First-principles data

YBiS3 (space group P21/m)
functional: PBEsol
mean electron mass: 0.56 electron masses